{"compound": "dried amorphous SiO2, with strained, exposed Si and 1.4 free OH per nm²", "system": "Br atom (in Br3Hf; bonded to Hf; one of 2 alike) of reacted HfBr4 (split into Br3Hf (on O and Si) and Br (on Si)), coverage 0.69 per nm²", "method": "PBEsol ΔSCF on r2SCAN+rVV10 geometries", "remark": "its lab check passed, but had no case like this; one small patch, and a learned potential made the glass; the surface is metastable, as it has a lower form; other products may be lower", "core-level Br 3d5/2 binding energy (from the vacuum level of the adsorbate-free surface, calibrated to one measured line) [eV]": 74.50}
{"compound": "bare Cu(111) surface", "system": "Br atom (bonded to 3 Cu of the surface; one of 2 alike) of reacted Br2 (split into 2 × Br (on Cu)), coverage = 1.14/nm2", "method": "PBEsol ΔSCF on r2SCAN+rVV10 geometries", "remark": "other products may be lower", "core-level Br 3d5/2 binding energy (from the Fermi level, calibrated to one measured line) [eV]": 68.78}
{"compound": "hydroxylated m-HfO2(-111) slab with 2.3 singly coordinated and 2.3 bridge-bonded OH groups per nm² of surface", "system": "Br atom (bonded to Hf of the surface; accepting 2 H bonds from O) of reacted HBr (split into Br (on Hf) and H (on O)), coverage = 0.76/nm2", "method": "HSE06 ΔSCF on r2SCAN+rVV10 geometries", "remark": "its lab check passed, but had no case like this; other products may be lower", "core-level Br 3d5/2 binding energy (from the vacuum level of the adsorbate-free surface, calibrated to one measured line) [eV]": 73.75}
{"compound": "bare Ir(111) surface", "system": "Br atom (bonded to 3 Ir of the surface) of reacted HBr (split into Br (on Ir) and H (on Ir)), coverage = 0.98/nm2", "method": "RPBE ΔSCF on r2SCAN+rVV10 geometries", "remark": "other products may be lower", "core-level Br 3d5/2 binding energy (from the Fermi level, calibrated to one measured line) [eV]": 69.36}
{"compound": "bare Mo(110) surface", "system": "Br atom (bonded to 3 Mo of the surface) of reacted HBr (split into Br (on Mo) and H (on Mo)), coverage = 0.89/nm2", "method": "RPBE ΔSCF on r2SCAN+rVV10 geometries", "remark": "other products may be lower", "core-level Br 3d5/2 binding energy (from the Fermi level, calibrated to one measured line) [eV]": 69.76}
{"compound": "hydroxylated (0001) surface of α-Al2O3 with a bridging OH density of 15.3 nm⁻²", "system": "Br atom (no bond to the surface; accepting 3 H bonds from O) of reacted HBr (split into Br (with no bond to the surface) and H (on O)), coverage = 0.73/nm2", "method": "HSE06 ΔSCF on r2SCAN+rVV10 geometries", "remark": "its lab check passed, but had no case like this; other products may be lower", "core-level Br 3d5/2 binding energy (from the vacuum level of the adsorbate-free surface, calibrated to one measured line) [eV]": 72.06}
{"compound": "bare Rh(111)", "system": "Br atom (bonded to 3 Rh of the surface) of adsorbed atomic Br, coverage 1.01 per nm²", "method": "RPBE ΔSCF on r2SCAN+rVV10 geometries", "core-level Br 3d5/2 binding energy (from the Fermi level, calibrated to one measured line) [eV]": 69.20}